With DFT-r2SCAN, we obtain for TiRhPtGa (No. 119) a mean Bader charge on titanium atoms of 1.54 e, a mean Bader charge on rhodium atoms of -0.73 e, a mean Bader charge on platinum atoms of -1.22 e and a mean Bader charge on gallium atoms of 0.41 e. With r2SCAN+rVV10, we obtain for Sr4BiSe2 (No. 63) a mean Bader charge on strontium atoms of 1.37 e, a mean Bader charge on bismuth atoms of -2.04 e and a mean Bader charge on selenium atoms of -1.56 e. Calculations on Nb2Ru5B2Sb (No. 127) with DFT-r2SCAN yield a mean Bader charge on niobium atoms of 1.34 e, a mean Bader charge on ruthenium atoms of -0.51 e, a mean Bader charge on boron atoms of -0.25 e and a mean Bader charge on antimony atoms of 0.39 e. Calculations on PtAu2Bi4 (No. 65) with r2SCAN+rVV10 yield a mean Bader charge on platinum atoms of -0.91 e, a mean Bader charge on gold atoms of -0.52 e and a mean Bader charge on bismuth atoms of 0.49 e.